formula, symmetry, case, functional, remark, result
CdAuLa, "P-62m, No. 189", at the r2SCAN equilibrium geometry, DFT-PBEsol, -, "product ρλ of resistivity and mean free path (constant mean free path, along a) 18.8 ×10⁻¹⁶ Ω m²; product ρλ of resistivity and mean free path (constant mean free path, along c) 12.3 ×10⁻¹⁶ Ω m²; product ρλ of resistivity and mean free path (constant mean free path, from the conductivity's mean over directions) 16.0 ×10⁻¹⁶ Ω m²"
"bare, unpassivated (100) TiN", -, "Cl atom (bonded to Ti of the surface) of reacted ClF3 (split into Cl (on Ti) and 3 × F (on Ti)), at a coverage of 0.86/nm²", RPBE ΔSCF on r2SCAN+rVV10 geometries, not checked against measurements; other products may be lower, "core-level Cl 2p3/2 binding-energy shift (relative to Cl bonded to 3 F in gaseous ClF3, after adding the adsorbate-free surface's work function) -11.92 eV"
niobium trialuminide, "I4/mmm, No. 139", "(001) surface, outer planes as cut: Al2/AlNb/Al2/AlNb at depths of 0.0/2.2/4.3/6.5 Å, axes: 3.8 × 3.8 × 8.6 Å", RPBE//rev-vdW-DF2, not checked against measurements, surface energy (at mid-range chemical potentials) 1.73 J/m²
ionizing electron–Si(NCO) collision yielding NCO⁺ + Si + 2e in the gas phase, -, -, B2GP-PLYP-D3(BJ)//ωB97X-D3(BJ), not checked against measurements, thermochemical threshold energy at 0 K 16.47 eV